Computed values

Within r2SCAN, a dilute O solute in Nb<sub>2</sub>TaC<sub>3</sub> (space group #12) is found to have a heat of solution of O on C's site of -2.98 eV, a heat of solution of O on C's site at saturation of 0.76 eV and a change of volume by one atom of O on C's site of 1.3 Å³.

Within r²SCAN+rVV10, Zn<sub>i</sub> in SnGa<sub>4</sub>Sb<sub>2</sub>Te (space group #121) (remark: with one Ga atom pushed out of its site) is found to have a voltage for one added Zn atom of -0.67 V and a volume that one added Zn atom takes up of 15.9 Å³.

Within r2SCAN, the InBa(321) surface (space group #221) is found to have a work function of 2.81 eV.

Within r2SCAN, the RhLa<sub>3</sub>O<sub>6</sub>(21-31) surface (space group #148) is found to have a surface energy of 0.97 J/m².

The (110) surface of Y12Al3O5 (space group Ia-3d) was studied in r2SCAN, where its adsorption energy of whole H2 in r2SCAN equals -0.20 eV.

Within r2SCAN, the (10-10) surface of Zr5Si3N (space group P63/mcm) is found to have a work function of 4.30 eV.

Within r²SCAN, with faces that a learned potential relaxed and DFT didn't, Zn<sub>7</sub>Ir<sub>2</sub>Ba<sub>3</sub> (space group #139) (face: (0 0 1)) is found to have a formation energy of a 5 nm particle, from slabs that a learned potential relaxed and DFT didn't of -0.151 eV per atom.

ZrHfC<sub>2</sub> (space group #123) was studied in r2SCAN, where its adsorption energy of CO by r2SCAN equals -1.55 eV.